According to r2SCAN, an O atom (neighbours Zn at 2.13 Å (which has 4 O), In at 2.16 Å (5 O), In at 2.16 Å (4 O), In at 2.28 Å (5 O); 2.83 Å from the defect) at an O vacancy (charge +2; the missing O was bonded to 3 In; nearest metals In at 2.2 Å, In at 2.3 Å, In at 2.4 Å, Zn at 2.8 Å and Ga at 3.4 Å) in non-crystalline InGaZnO₄ formed by cooling at 3 kelvin per picosecond (remark: not checked against measurements; a learned potential made the glass; includes a lasting rearrangement of the glass; without the cell's charged background, about 0.2 eV higher per unit of positive charge; with the core hole its sign may differ) has a ΔE_B(O 1s, initial state) with respect to the pristine-film O average of 1.15 eV and an O 1s BE shift (initial state only, same atom, defective minus pristine) of 0.60 eV.